First-principles data

We ran DFT-r2SCAN on AgY₃Ca₃S₈ in No. 166 and found that its specific heat cv at 298 K is 0.463 J/(g K).

When HgAg₂GeS₄ in No. 121 is calculated with DFT-r2SCAN, the specific heat cv at 298 K is 0.299 J/(g K).

We ran DFT-r2SCAN on Mg₂Si₂As₃P in No. 5 and found that its specific heat cv at 298 K is 0.483 J/(g K).

When Zr₃Sr₂O₈ in No. 12 is calculated with DFT-r2SCAN, the specific heat cv at 298 K is 0.445 J/(g K).